Ta2SSe3 in No. 160, -3% biaxial strain in the (0001) plane; PBE+D3(BJ); calculated bandgap 0.00 eV
SiO2 in P6222, +3% shear strain between [11-20] and [1-100]; non-SCC DFTB (tight binding); total energy per atom referenced to zero strain 2.033 meV/atom; tangential stress 1.674 GPa
HfZrO4 in P-4m2, -1.2% biaxial strain in the (001) plane; PET-OMAD-S (machine-learned potential); cell volume per atom 10.8 A^3/atom
LiLaAg2 in No. 123; PW91; cell volume per atom 23.6 A^3/atom
Ta4MoS8 in P-3m1; DFT (LDA) (remark: doubtful: it includes the strain energy of another functional's geometry); formation energy from the elements -1.16 eV per atom
Sn3Ge3N8 in No. 174; r²SCAN+rVV10; electron band mass 0.17 m0
marcasite-type osmium diphosphide in No. 58; DFT (PBEsol); bulk elastic modulus 228 GPa
CuO in P42/mmc, on the lattice of AgO; DFT (LDA); D(E) averaged from about 0.2 eV below to about 0.2 eV above EF 0.596 states/eV per atom; mean magnitude of the group velocity on the Fermi surface 2.864 10⁵ m/s
Zr5AuSn3 in P63/mcm; DFT (r2SCAN); formation energy from the elements -0.66 eV per atom
MgZnO2 in No. 8, Cm order with 56% unlike pairs; PBE0@PBE; calculated bandgap 4.39 eV; vs expt.: Mg0.5Zn0.5O (alloy): band gap 4.5 eV (film)
indium(II) sulfide (InS) in No. 225; PBE+D3(BJ); bulk elastic modulus 64 GPa
Sn2SSeTe2 in No. 156; rev-vdW-DF2; ρ_calc 5.988 g/cm^3; mean nearest-neighbor separation 2.890 angstrom; cell length a 3.958 angstrom; lattice parameter c 12.34 angstrom; mean distance d_avg of the 6 nearest atoms from the Sn site 2.981 angstrom
GeSi4C4Sn in No. 160, +1.6% biaxial strain in the (0001) plane; GFN1-xTB (tight binding); D(E) averaged from about 0.2 eV below to about 0.2 eV above EF 0.083 states/eV per atom
hafnium(IV) silicate (HfSiO4) in No. 113, at 2.5 GPa; WC; directional harmonic mean hole mass ⟨1/mh*⟩⁻¹ 2.140 m0
Bi2Te3 in R-3m, +2% biaxial strain in the (0001) plane; GFN1-xTB (tight binding); total energy per atom referenced to zero strain 3.229 meV/atom; average in-plane stress (σxx + σyy)/2 (tensile > 0) 0.862 GPa
Cd2SnGeO6 in R3; DFT (PBEsol); ρ_calc 7.498 g/cm^3; mean nearest-neighbor separation 1.986 angstrom; cell length a 5.405 angstrom; lattice parameter c 13.45 angstrom; mean distance d_avg of the 3 nearest atoms from the Cd site 2.180 angstrom